DFT results

We ran DFT-r2SCAN on ordered Ga0.75Al0.25N (No. 31) and found that its modulus of elasticity in shear is 118 GPa and its Young modulus is 297 GPa.
Experiment gives InAs (F-43m) a shear modulus of 30.5 GPa (isotropic average) and a Young's modulus of 76 GPa (polycrystal). When InAs is calculated with DFT-r2SCAN, the modulus of elasticity in shear is 29 GPa and the Young modulus is 74 GPa.
We ran DFT-r2SCAN on Ba4GdCu3O9 (No. 223) and found that its modulus of elasticity in shear is 55 GPa and its Young modulus is 142 GPa.
When YFe (No. 166) is calculated with DFT-r2SCAN, the modulus of elasticity in shear is 19 GPa and the Young modulus is 47 GPa.
When fluorite-type NbH2 (Fm-3m) is calculated with DFT-r2SCAN, the modulus of elasticity in shear is 83 GPa and the Young modulus is 216 GPa.
When anti-Ruddlesden-Popper Ba4Bi2O is calculated with r2SCAN+rVV10, the modulus of elasticity in shear is 22 GPa and the Young modulus is 55 GPa.
We ran DFT-r2SCAN on CuPdS2 (No. 131) and found that its modulus of elasticity in shear is 17 GPa and its Young modulus is 48 GPa.
We ran DFT-r2SCAN on La2PtZn (P21/m) and found that its modulus of elasticity in shear is 13 GPa and its Young modulus is 37 GPa.
We ran DFT-r2SCAN on G-phase Zr6Co7Al16 and found that its modulus of elasticity in shear is 101 GPa and its Young modulus is 244 GPa.
We ran DFT-r2SCAN on Mn3Se2S4 (No. 14) and found that its modulus of elasticity in shear is 35 GPa and its Young modulus is 89 GPa.
When Ba4Ta2O9 (No. 176) is calculated with DFT-r2SCAN, the modulus of elasticity in shear is 35 GPa and the Young modulus is 91 GPa.
When Sm2RhGe2 (C2/m) is calculated with DFT-r2SCAN, the modulus of elasticity in shear is 49 GPa and the Young modulus is 126 GPa.
When La3ZnO6 (No. 36) is calculated with DFT-r2SCAN, the modulus of elasticity in shear is 37 GPa and the Young modulus is 99 GPa.
We ran DFT-r2SCAN on La2Co2O3Se2 (No. 139) and found that its modulus of elasticity in shear is 47 GPa and its Young modulus is 119 GPa.
When AlIr2O6 (No. 136) is calculated with DFT-r2SCAN, the modulus of elasticity in shear is 125 GPa and the Young modulus is 325 GPa.
When TiFe14Al (Cmmm) is calculated with DFT-r2SCAN, the modulus of elasticity in shear is 76 GPa and the Young modulus is 197 GPa.